First-principles data

orthorhombic Y3MgRh2 [Ibam] by r²SCAN → permittivity at 633 nm (ε1) -4.6, permittivity at 633 nm (ε2) 16
TlMnVSe3 [Cmcm] by HSE → calculated band gap 0.14 eV
Ru2Al3 [I4/mmm] by r²SCAN → electrons per atom (filled shells, Ru 4d) 7.7, band centre from the Fermi level (filled shells, Ru 4d) -2.29 eV, electrons per atom (filled shells, Al 3p) 2.0, band centre from the Fermi level (filled shells, Al 3p) -3.94 eV
tetragonal Sc5Pd4Al [P4/mmm] by r²SCAN → width of hyperbolic range 0.00 eV, mean interband ε2 from 800 to 2500 nm 27